Simulation summary

With HSEsol, we obtain for SrEuCuO4 (I4mm) a largest atomic spin magnetic moment of 5.874 μB.
With PBE, we obtain for orthorhombic tridymite (silica) (C222_1) (+2.4% biaxial strain in the (001) plane, other dimensions held) an E_strain of 2.919 meV/atom and a mean in-plane normal stress in the tension-positive convention of 1.543 GPa.
With vdW-DF-cx, we obtain for Ga2SeTe2 (R-3m) a density of states within about 0.2 eV of the Fermi energy of 0.388 states/eV per atom.
With optB86b-vdW, we obtain for Zr2N2O (I4/mmm) (remark: doubtful) an effective mass of electrons of 0.34 m0.
With SCAN, we obtain for TaNb3N4 (Pmm2) (-3% uniaxial strain along [010]) (remark: doubtful) an effective mass of electrons of 0.46 m0.
With CHGNet 0.3.0 (machine-learned potential), we obtain for tetrataenite (NiFe) (+1.8% shear strain between [110] and [001]) an E_strain of 0.606 meV/atom and a σ_shear of 0.991 GPa.
Calculations on AgAuCuSn (P3m1) with PET-MAD-S 1.6 (machine-learned potential) (remark: without LO-TO splitting) yield a highest Γ-point phonon frequency of 191 cm-1.
Calculations on Hg2B2O5 (P-1) (on the lattice of Cd2B2O5) with HSE06@PBE yield a calculated band-gap energy of 3.6 eV.
With PBEsol, we obtain for Hf3Zr2O10 (R-3m) a calculated lowest direct band-gap energy E_dir of 3.642 eV.
With PBE, we obtain for PbSi2N4 (I-42d) a lowest Γ-point phonon frequency excluding acoustic modes (imaginary reported as negative) of 106.7 cm-1.
With WC, we obtain for Fe2CoNi (P2/m) a density of states within about 0.2 eV of the Fermi energy of 0.971 states/eV per atom, a mean Fermi velocity ⟨vF⟩ of 2.629 10⁵ m/s, a spin polarization near the Fermi level of -65.04 % and a largest atomic spin magnetic moment of 2.628 μB.
With PBE0, we obtain for pre-perovskite lead titanate (I4/m) (-0.75% biaxial strain in the (110) plane) a calculated band-gap energy of 4.4 eV.
Calculations on W3MoTe8 (Pm) (+2.25% shear strain between [001] and [100]) with rev-vdW-DF2 yield a density of states within about 0.4 eV of the Fermi energy of 0.314 states/eV per atom.
Calculations on PbSnSSe (Pmm2) (-2.25% biaxial strain in the (001) plane) with PBEsol yield a calculated band-gap energy of 0.0 eV.
With PBEsol, we obtain for RhPt (P4/mmm) an a-axis lattice constant of 2.723 Å, a unit-cell edge length c of 3.843 Å, a volumetric mass density of 17.37 g cm⁻³, an average nearest-neighbor distance of 2.720 Å, a minimum first-shell coordination distance d_min of Rh of 2.720 Å and a d_max from Rh to its first coordination shell of 2.723 Å.
Calculations on CaZrPt2Pb (Cmmm) (at 2 GPa) with PBEsol yield an average volume per atom of 20 Å3/atom.